Relaxed structures from a DFT study of Hf(NEtMe)4 adsorbed on bare β-Si3N4(0001)

They can include metastable forms and reference structures, such as a clean host or a free molecule. Learned potentials proposed many of the starting structures, and made any amorphous part.

A slab (C12H50HfN64Si45), relaxed in r2SCAN+rVV10 with the first 60 atoms held:
172
Lattice="13.1581 0 0 -6.5791 11.3953 0 0 0 31" pbc="T T F"
H 10.907 0.976 5
H 6.859 1.361 5
H 1.971 1.461 5
H 4.328 4.775 5
H 0.28 5.159 5
H 8.55 5.26 5
H -2.251 8.573 5
H 6.859 8.957 5
H 1.971 9.058 5
H 4.546 1.866 5.36
H -0.657 2.727 5.36
H 9.268 3.005 5.359
H -2.033 5.664 5.36
H 5.922 6.525 5.36
H 2.689 6.803 5.359
H 4.546 9.463 5.36
H -0.657 10.323 5.36
H -3.89 10.602 5.359
N 8.772 0 6.197
Si 10.487 0.212 6.197
Si 7.731 1.379 6.197
Si 1.52 2.207 6.197
N -0.203 2.392 6.197
N 4.609 2.426 6.197
N 8.752 2.779 6.197
N 2.193 3.798 6.197
Si 3.908 4.011 6.197
Si 1.152 5.177 6.197
Si 8.099 6.006 6.197
N -1.97 6.225 6.197
N 6.376 6.191 6.197
N 2.173 6.577 6.197
N -4.386 7.597 6.197
Si -2.672 7.809 6.197
Si 7.731 8.975 6.197
Si 1.52 9.804 6.197
N -0.203 9.989 6.197
N 4.609 10.023 6.197
N -4.406 10.375 6.197
N 4.386 0 7.649
N 10.985 1.02 7.649
N 1.97 1.372 7.649
N 6.782 1.406 7.649
Si 5.059 1.591 7.649
Si -1.152 2.42 7.649
Si 9.251 3.586 7.649
N -2.193 3.799 7.649
N 4.406 4.818 7.649
N 0.203 5.205 7.649
N 8.549 5.171 7.649
Si -1.52 5.389 7.649
Si 5.427 6.218 7.649
Si 2.672 7.384 7.649
N 4.386 7.597 7.649
N -2.173 8.617 7.649
N 1.97 8.969 7.649
N 6.782 9.003 7.649
Si 5.059 9.188 7.649
Si -1.152 10.017 7.649
Si -3.908 11.183 7.649
N 8.756 0.008 9.09
Si 10.482 0.211 9.103
Si 7.737 1.403 9.061
Si 1.519 2.206 9.102
N -0.211 2.348 9.114
N 4.641 2.414 9.106
N 8.744 2.812 9.106
N 2.206 3.804 9.094
Si 3.925 3.992 9.061
Si 1.181 5.198 9.06
Si 8.077 6.002 9.059
N -1.923 6.208 9.12
N 6.352 6.168 9.104
N 2.169 6.626 9.122
N 8.773 7.584 9.093
Si -2.666 7.776 9.06
Si 7.732 8.977 9.104
Si 1.488 9.819 9.059
N -0.242 9.96 9.12
N 4.653 10.04 9.123
N -4.442 10.408 9.128
N 10.82 1.092 10.546
N 6.762 1.294 10.508
N 4.316 4.891 10.507
N 0.247 5.108 10.529
N 8.671 5.213 10.499
N -2.273 8.63 10.529
N 2.041 9.059 10.527
N 2.103 1.47 10.556
Si 5.03 1.568 10.624
Si -1.131 2.332 10.622
Si 9.285 3.573 10.623
Si -1.476 5.361 10.637
Si 5.426 6.251 10.623
Si 2.68 7.439 10.64
N 6.803 8.842 10.553
Si 5.119 9.264 10.643
Si -1.193 9.996 10.64
N -2.136 3.761 10.672
N 4.398 7.667 10.684
Si -3.999 11.197 10.65
N -2.257 11.364 10.684
Si 7.915 1.43 11.732
Si 3.852 3.825 11.729
Si 1.401 5.305 11.742
Si 7.98 6.137 11.726
Si -2.683 7.536 11.743
Si 1.304 9.969 11.741
Si 10.517 0.255 12.035
N -0.155 1.929 11.978
Si 1.502 2.198 12.007
N 4.651 2.463 11.996
N 8.679 2.812 11.996
N 6.401 6.092 11.981
Si 7.703 8.963 12.027
N -0.269 9.93 12.046
N 4.967 10.318 12.015
N -4.829 10.539 12.035
N -1.868 6.191 12.05
N 2.153 6.685 12.05
N -4.333 7.579 12.144
N 2.184 3.851 12.151
N 2.165 11.377 12.152
H 3.631 0.589 13.17
Hf -6.542 11.362 13.34
H -1.552 2.895 13.379
H 4.801 8.571 13.397
N 1.805 1.535 13.645
N 6.877 8.927 13.618
N 10.911 0.935 13.674
H 5.75 7.119 13.687
H 9.917 2.797 13.802
C 5.642 8.166 13.949
C 10.903 2.395 14.034
C 3.089 0.868 14.068
H 0.517 3.16 14.085
H -4.272 8.976 14.303
H 8.324 6.46 14.352
H 3.248 10.631 14.411
H 8.961 0.773 14.513
H 4.345 2.598 14.451
C 1.368 2.655 14.539
C 9.941 0.3 14.612
H -3.749 11.332 14.577
H 2.163 3.387 14.669
C 7.921 8.609 14.66
C 4.021 1.685 14.946
H 5.451 8.257 15.015
H 4.916 1.081 15.115
C 8.049 7.167 15.133
H 5.008 10.202 15.333
N -6.333 11.271 15.445
H 1.037 2.302 15.504
C 11.25 2.666 15.493
H 7.678 9.216 15.521
H 10.278 0.427 15.632
H -1.625 3.716 15.591
H 7.135 6.81 15.605
H -1.072 2.053 15.833
H 3.601 1.935 15.922
H 8.841 7.138 15.884
C 5.738 10.535 16.064
H 1.92 0.929 16.151
H 10.406 2.499 16.165
C 1.132 0.296 16.531
H 6.073 9.63 16.588
H -3.988 10.079 16.755
H 5.215 11.153 16.811
H 0.547 0.913 17.238
C -4.738 10.605 17.349
H -5.416 9.868 17.781
H -4.218 11.09 18.178

The free adsorbate (C12H32HfN4), relaxed in r2SCAN+rVV10:
49
C12H32HfN4
Hf -0.159 0.206 -0.007
C 0.66 -3.813 0.1
C 1.32 -2.507 -0.335
N 0.408 -1.541 -0.92
C -0.027 -1.907 -2.253
H -0.132 -3.611 0.825
H 0.217 -4.339 -0.747
H 1.389 -4.483 0.561
H 2.133 -2.731 -1.046
H 1.803 -2.052 0.538
H -0.686 -1.136 -2.662
H 0.827 -2.013 -2.941
H -0.586 -2.852 -2.28
C 1.203 -1.471 3.429
C 1.09 -0.155 2.665
N -0.195 0.07 2.022
C -1.293 0.232 2.951
H 0.975 -2.317 2.777
H 0.511 -1.499 4.272
H 2.212 -1.601 3.826
H 1.318 0.68 3.348
H 1.875 -0.123 1.892
H -1.519 -0.684 3.511
H -2.198 0.519 2.411
H -1.08 1.022 3.687
C 2.986 1.033 -2.154
C 1.598 1.631 -1.949
N 1.152 1.656 -0.563
C 1.826 2.644 0.25
H 3.002 0.004 -1.787
H 3.75 1.6 -1.621
H 3.255 1.027 -3.213
H 1.565 2.651 -2.365
H 0.878 1.046 -2.538
H 1.407 2.648 1.259
H 1.702 3.655 -0.165
H 2.906 2.463 0.344
C -3.435 2.74 -0.802
C -2.43 1.848 -1.527
N -1.974 0.717 -0.745
C -2.984 -0.302 -0.527
H -3.716 3.589 -1.428
H -3 3.122 0.124
H -4.348 2.198 -0.552
H -1.555 2.445 -1.8
H -2.881 1.492 -2.469
H -3.406 -0.667 -1.476
H -3.817 0.041 0.1
H -2.545 -1.172 -0.019
